First-principles data

r²SCAN+rVV10 gives the reaction Ni* + 2 HCl(g) + CO(g) → NiCl2(CO)(g) + H2(g) at the added Ni atom (originally bonded to 3 Ni) on Ni(111) + adatom (A = 1.30 nm² per surface cell) (remark: not checked against measurements; another spin state is close in energy) an overall reaction energy, normalized per atom removed of -1.10 eV.
PBEsol on r²SCAN geometries gives the recoil ejection of F from the surface of hydroxylated monoclinic HfO2(-111), with 2.3 terminal OH and 2.3 bridging OH per nm², then modified (OH replaced by F: 3.1 per nm²) (kick along the outward normal to the F atom, which has 2 F-Hf bonds to the surface and lies 0.81 Å below the highest atom, 1.31 nm² cell at 0 K) (remark: not checked against measurements) a single-point removal energy of neutral F with no geometry optimization of 7.23 eV.
LAK on r²SCAN geometries gives an O atom (bonded to 1 In, 1 Ga and 1 Zn; 2.60 Å from the defect) at an O vacancy (charge +2; the missing O was bonded to 1 In and 3 Zn; nearest metals Zn at 1.8 Å, Zn at 2.0 Å, Zn at 2.2 Å, In at 2.4 Å and Ga at 3.5 Å) in amorphous In-Ga-Zn oxide (In:Ga:Zn = 1:1:4) (remark: such values missed their lab check; a learned potential made the glass) a ¹⁷O C_Q of 4.58 MHz.
r²SCAN + one-dimensional multiphonon theory with HSE06 coupling predicts that Cr on the Ti site in anatase TiO2 in I4_1/amd, no. 141 (total magnetic moment 1 μB for q = +1 and 2 μB for q = 0) (remark: from an extrapolated curve; other routes probably dominate; such values missed their lab check badly, and real capture can be far faster) has a direct NMP electron capture cross section, 300 K, charge state +1 of 1.3e-16 cm².
DFT-r2SCAN gives interstitial H paired with Se on the As site in zinc-blende GaAs (spin-polarized, total moment 0 μB at charge state +2 and 1 μB at charge state +1, not the lowest-energy structure but a metastable one at charge state +1) (remark: one charge is never the lowest (negative U); the pair isn't bound at some charges; such energies were too low in their lab check) a vertical photoionisation energy for electron release from charge state +1 of 0.59 eV and a photon energy of vertical emission on hole capture at charge +1, if radiative of 0.37 eV.
ωB97M-V//ωB97X-D3(BJ) gives the gas-phase conversion of ZrCl2I2 to ZrClI3 via protonolysis by HI with release of HCl (remark: this method missed its lab check on activation energies) a Δ‡H at 298 K (singlet PES, referenced to separated reactants) of 41.3 kJ mol⁻¹.
DFT-r2SCAN gives sulfur trapped by the tungsten vacancy in WSi2 in I4/mmm, no. 139 (remark: not checked against measurements) a log10 of the vacancy-to-host-atom ratio at which half of the sulfur is trapped at 100 °C of -70.0, a log10 of the vacancy-to-host-atom ratio at which half of the sulfur is trapped at 400 °C of -39.2 and a log10 of the vacancy-to-host-atom ratio at which half of the sulfur is trapped at 800 °C of -24.9.
DFT-r2SCAN predicts that a single quintuple layer of Al2SSe2 in the α-In2Se3 type with Se-Al-S-Al-Se atomic sheets from the bottom (in a form with sixfold metals and the middle anion off-centre, on its own relaxed lattice) (remark: not checked against measurements) has a total energy minus that of the polar structure of 208.66 meV per 5-atom cell.
DFT-r2SCAN predicts that interstitial Na in HfB2 in P6/mmm (remark: not checked against measurements; may not be converged with the cell's size) has a dissolution energy of Na, referenced to bulk Na of 12.58 eV.
r²SCAN with HSE06 band edges gives H on As's site in Ga7AlAs8 in F-43m (an ordered alloy, on the 16e site with 4 Ga neighbours at a mean 2.46 Å) a highest thermodynamically stable charge state of 2 e and a lowest charge state that is stable of -2 e.
r²SCAN+rVV10 with HSE06 band edges gives interstitial Au in 2H-MoSe2 in P63/mmc (with the pure elements as reservoirs) (remark: a lower state may be missing; not checked against measurements) a formation energy with the Fermi level at midgap of 2.56 eV and a thermodynamically stable charge state at EF = E_VBM + Eg/2 of 1 e.
r²SCAN+rVV10 gives the band of the rock of CH3 bonded to C (the higher in wavenumber of 2 such; 2 modes per cell) at the reacting site after the step O-H* + Hf(MeCp)2Me(OMe) → O-Hf(MeCp)2Me* + MeOH on (101) surface of α-cristobalite SiO2 with 4.9 Q³ silanols/nm² (A_cell = 1.6 nm²) (remark: the product may have lower forms) a band composition (share of the assigned motion) of 72 %.
HSE06-D3(BJ)//r²SCAN+rVV10 predicts that the reaction CH3* + H* → CH4(g) (recombinative desorption) at two top atoms that face each other across a trough (Ge-CH3 and Ge-H) on otherwise H-covered Ge(110) (1.36 nm² cell) (remark: r2SCAN+rVV10 missed its lab check on barriers; a state with two lone dangling bonds may have a lower, spin-polarized form) has a ΔE‡ (from the start of the path) of 2.29 eV and a reverse barrier from the adsorbed products of 1.04 eV.
PBEsol on r²SCAN geometries gives interstitial Ti in a-SiCN:H with 21 at.% H (in charge state +3, EF = (E_VBM + E_CBM)/2, averaged over the most favourable site per cell) (remark: not checked against measurements; the glass is a bond-switching model; the guest binds to a flaw of the glass in some cells; the glass settled further in some cells) a dissolution energy relative to bulk Ti of 1.39 eV and a solution energy relative to a free Ti atom of -4.43 eV.
optB88-vdW//rev-vdW-DF2 gives (CH3)3CNH2(ads) → CH3C(CH2)(CH3)NH2(ads) + H(ads) on Ru(0001) with 0.6 nm⁻² of preadsorbed para-cymene (1.59 nm² cell, cymene: p-cymene) (remark: the same calculation in rev-vdW-DF2 missed its lab check on clean surfaces' barriers) a forward barrier Ea,fwd, referenced to the adsorbed reactant of 0.78 eV.
LAK with a full core hole on r²SCAN geometries gives an O atom (neighbours Ga at 1.82 Å (which has 4 O), Zn at 1.91 Å (4 O), Zn at 2.04 Å (4 O)) in amorphous gallium zinc oxide with an atomic Ga:Zn ratio of 1:1 (quenched structure 7, no defects, broadening of 1 eV, energy axis shifted so the ZnO peak matches experiment) (remark: such values missed their lab check; a learned potential made the glass) an oxygen K-edge photoabsorption onset (defined by σ reaching 0.25 Mb) of 531.89 eV, a center of gravity of the O K-edge absorption from 528 to 548 eV of 538.40 eV, a position of the 1st of 3 absorption peaks at the O K edge of 533.6 eV, an energy of the 2nd of 3 maxima in the oxygen K-edge X-ray absorption spectrum of 536.8 eV and an O K-edge photoabsorption peak location (no. 3 of 3) of 544.6 eV.